Calculated properties

crystal; space group; method; result
MgSiS3; P21/m; r2SCAN+rVV10; "intralayer electron effective mass 0.33 m0; electron DOS effective mass 2.2 m0; NC (300 K) 8.3e+19 cm^-3; energy difference between the first and second conduction bands 0.10 eV; effective mass of holes 1.3 m0; hole mass mh along the layers 0.87 m0"
F3 Ni1; C2/m; r2SCAN+U+rVV10; "intralayer electron effective mass 5.8 m0; electron DOS effective mass 8.3 m0; NC (300 K) 6e+20 cm^-3; splitting between the lowest CB and the next like-spin CB 0.28 eV; effective mass of holes 17 m0; hole mass mh along the layers 25 m0"
F2 Nb1 S2; P-1; r2SCAN+rVV10; "intralayer electron effective mass 2.2 m0; electron DOS effective mass 5.5 m0; NC (300 K) 3.3e+20 cm^-3; energy difference between the first and second conduction bands 0.49 eV; effective mass of holes 7.1 m0; hole mass mh along the layers 12 m0"
Gd1 I6 Ir1; C2; r2SCAN+rVV10; "intralayer electron effective mass 2.8 m0; electron DOS effective mass 3.7 m0; NC (300 K) 1.8e+20 cm^-3; splitting between the lowest CB and the next like-spin CB 0.07 eV; separation between Ec↑ and Ec↓ 0.04 eV; effective mass of holes 1.7 m0"
C10H10N2O7S2Zn2; C2/c; r2SCAN+rVV10; "intralayer electron effective mass 5.7 m0; electron DOS effective mass 7.2 m0; NC (300 K) 4.8e+20 cm^-3; energy difference between the first and second conduction bands 0.00 eV; effective mass of holes 7.2 m0; hole mass mh along the layers 6.9 m0"
Ag1 Br4 Hg2 In1; P1; r2SCAN+rVV10; "intralayer electron effective mass 0.74 m0; electron DOS effective mass 1.0 m0; NC (300 K) 2.6e+19 cm^-3; energy difference between the first and second conduction bands 0.61 eV; effective mass of holes 0.55 m0; hole mass mh along the layers 0.46 m0"
Cs2LiGaP2; Ibam; r2SCAN+rVV10; "intralayer electron effective mass 0.51 m0; electron DOS effective mass 0.92 m0; NC (300 K) 2.2e+19 cm^-3; energy difference between the first and second conduction bands 0.29 eV; effective mass of holes 1.3 m0; hole mass mh along the layers 0.86 m0"
Br1 I6 U2; P1; r2SCAN+U; "intralayer electron effective mass 3.4 m0; electron DOS effective mass 2.3 m0; NC (300 K) 8.9e+19 cm^-3; splitting between the lowest CB and the next like-spin CB 1.18 eV; separation between Ec↑ and Ec↓ 1.98 eV; effective mass of holes 18 m0"
F2 O1 Ru1; Pca21; r2SCAN+rVV10; "intralayer electron effective mass 2.7 m0; electron DOS effective mass 5.2 m0; NC (300 K) 3e+20 cm^-3; splitting between the lowest CB and the next like-spin CB 0.24 eV; effective mass of holes 8.9 m0; hole mass mh along the layers 6.4 m0"
PtVSe4; Cm; r2SCAN+rVV10; "intralayer electron effective mass 0.64 m0; electron DOS effective mass 2.0 m0; NC (300 K) 7e+19 cm^-3; splitting between the lowest CB and the next like-spin CB 0.26 eV; separation between Ec↑ and Ec↓ 0.07 eV; effective mass of holes 1.0 m0"
Br2 Nb1 Se2; C2/m; r2SCAN+rVV10; "intralayer electron effective mass 0.87 m0; electron DOS effective mass 5.1 m0; NC (300 K) 2.9e+20 cm^-3; energy difference between the first and second conduction bands 0.63 eV; effective mass of holes 2.0 m0; hole mass mh along the layers 2.9 m0"
BiScBr6; C2; r2SCAN+rVV10; "intralayer electron effective mass 14 m0; electron DOS effective mass 17 m0; NC (300 K) 1.8e+21 cm^-3; energy difference between the first and second conduction bands 0.00 eV; effective mass of holes 1.7 m0; hole mass mh along the layers 1.5 m0"
C8H20Cu3N2O14P4; P-1; r2SCAN+rVV10; "intralayer electron effective mass 7.2 m0; electron DOS effective mass 8.5 m0; NC (300 K) 6.2e+20 cm^-3; splitting between the lowest CB and the next like-spin CB 0.01 eV; separation between Ec↑ and Ec↓ 0.12 eV; effective mass of holes 9.4 m0"
H2 Na1 P1 Se2; C2/m; r2SCAN+rVV10; "intralayer electron effective mass 0.47 m0; electron DOS effective mass 0.92 m0; NC (300 K) 2.2e+19 cm^-3; energy difference between the first and second conduction bands 1.17 eV; effective mass of holes 1.1 m0; hole mass mh along the layers 0.83 m0"
Mn1 Mo1 S4; Cmm2; r2SCAN+rVV10; "intralayer electron effective mass 0.98 m0; electron DOS effective mass 1.6 m0; NC (300 K) 5.3e+19 cm^-3; splitting between the lowest CB and the next like-spin CB 0.09 eV; effective mass of holes 1.2 m0; hole mass mh along the layers 1.4 m0"
C14H12F2MnO6; P21/c; r2SCAN+rVV10; "intralayer electron effective mass 2.4 m0; electron DOS effective mass 2.6 m0; NC (300 K) 1e+20 cm^-3; splitting between the lowest CB and the next like-spin CB 0.00 eV; effective mass of holes 31 m0; hole mass mh along the layers 21 m0"
Br1 Cl2 Yb1; C2/m; r2SCAN+rVV10; "intralayer electron effective mass 24 m0; electron DOS effective mass 11 m0; NC (300 K) 8.9e+20 cm^-3; splitting between the lowest CB and the next like-spin CB 4.51 eV; effective mass of holes 2.4 m0; hole mass mh along the layers 2.2 m0"
Ba1 Cl8 Sn2 V1; P-1; r2SCAN+U+rVV10; "intralayer electron effective mass 1.2 m0; electron DOS effective mass 2.5 m0; NC (300 K) 1e+20 cm^-3; splitting between the lowest CB and the next like-spin CB 0.12 eV; density of states effective mass of holes 19 m0; Nv at 300 K 2.1e+21 cm^-3"
AlIrCl6; C2; r2SCAN+rVV10; "intralayer electron effective mass 5.2 m0; electron DOS effective mass 11 m0; NC (300 K) 8.5e+20 cm^-3; energy difference between the first and second conduction bands 0.06 eV; effective mass of holes 2.8 m0; hole mass mh along the layers 2.8 m0"
Br3 Cl1 Th1; C2/m; r2SCAN+rVV10; "intralayer electron effective mass 9.9 m0; electron DOS effective mass 4.0 m0; NC (300 K) 2e+20 cm^-3; energy difference between the first and second conduction bands 0.09 eV; effective mass of holes 1.5 m0; hole mass mh along the layers 1.1 m0"
F1 O3 P1 Sn1; P21/c; r2SCAN+rVV10; "intralayer electron effective mass 0.63 m0; electron DOS effective mass 0.67 m0; NC (300 K) 1.4e+19 cm^-3; energy difference between the first and second conduction bands 0.45 eV; effective mass of holes 1.5 m0; hole mass mh along the layers 1.8 m0"
Be1 Br4 Ge1; Cmcm; r2SCAN+rVV10; "intralayer electron effective mass 0.41 m0; electron DOS effective mass 1.9 m0; NC (300 K) 6.8e+19 cm^-3; energy difference between the first and second conduction bands 0.06 eV; effective mass of holes 0.88 m0; hole mass mh along the layers 0.61 m0"
Br2 S1 Sc2 Se1; Pmm2; r2SCAN+rVV10; "intralayer electron effective mass 1.2 m0; electron DOS effective mass 1.5 m0; NC (300 K) 4.7e+19 cm^-3; energy difference between the first and second conduction bands 0.09 eV; effective mass of holes 0.64 m0; hole mass mh along the layers 0.43 m0"
(NH4)2Cd3(SO4)3(OH)2·2H2O; Cmc21; r2SCAN+rVV10; "intralayer electron effective mass 0.51 m0; electron DOS effective mass 0.54 m0; NC (300 K) 1e+19 cm^-3; energy difference between the first and second conduction bands 1.45 eV; effective mass of holes 13 m0; hole mass mh along the layers 11 m0"
AgSbP2S6; P-1; r2SCAN+rVV10; "intralayer electron effective mass 0.44 m0; electron DOS effective mass 0.52 m0; NC (300 K) 9.5e+18 cm^-3; energy difference between the first and second conduction bands 0.88 eV; effective mass of holes 2.1 m0; hole mass mh along the layers 2.1 m0"
Br7 S1 V3; Cm; r2SCAN+U+rVV10; "intralayer electron effective mass 7.7 m0; electron DOS effective mass 6.4 m0; NC (300 K) 4.1e+20 cm^-3; splitting between the lowest CB and the next like-spin CB 0.03 eV; separation between Ec↑ and Ec↓ 1.07 eV; effective mass of holes 4.9 m0"
As1 S2; C2; r2SCAN+rVV10; "intralayer electron effective mass 1.4 m0; electron DOS effective mass 1.5 m0; NC (300 K) 4.5e+19 cm^-3; energy difference between the first and second conduction bands 0.06 eV; effective mass of holes 0.68 m0; hole mass mh along the layers 0.47 m0"
Ce2 I6 Sc1; C2/m; r2SCAN+rVV10; "intralayer electron effective mass 1.3 m0; electron DOS effective mass 1.9 m0; NC (300 K) 6.7e+19 cm^-3; splitting between the lowest CB and the next like-spin CB 0.06 eV; separation between Ec↑ and Ec↓ 0.08 eV; effective mass of holes 5.5 m0"
H7 Na1 O16 S4; P1; r2SCAN+rVV10; "intralayer electron effective mass 0.58 m0; electron DOS effective mass 0.56 m0; NC (300 K) 1.1e+19 cm^-3; energy difference between the first and second conduction bands 1.62 eV; density of states effective mass of holes 23 m0; Nv at 300 K 2.7e+21 cm^-3"
CoClF2; P-1; r2SCAN+U+rVV10; "intralayer electron effective mass 0.77 m0; electron DOS effective mass 2.7 m0; NC (300 K) 1.1e+20 cm^-3; splitting between the lowest CB and the next like-spin CB 0.23 eV; effective mass of holes 3.5 m0; hole mass mh along the layers 2.3 m0"
F8 Hg2 Zn1; P-1; r2SCAN+rVV10; "intralayer electron effective mass 1.6 m0; electron DOS effective mass 4.1 m0; NC (300 K) 2.1e+20 cm^-3; splitting between the lowest CB and the next like-spin CB 0.14 eV; effective mass of holes 4.8 m0; hole mass mh along the layers 3.3 m0"
C4H6DyFO6; C2/m; r2SCAN+rVV10; "intralayer electron effective mass 1.3 m0; electron DOS effective mass 1.9 m0; NC (300 K) 6.7e+19 cm^-3; energy difference between the first and second conduction bands 0.12 eV; effective mass of holes 9.2 m0; hole mass mh along the layers 8.9 m0"